[DFT-r2SCAN] lutetium oxyhydroxide [I4/m, #87], face: (1 2 1): surface energy of the most stable (121) termination = 0.76 J/m²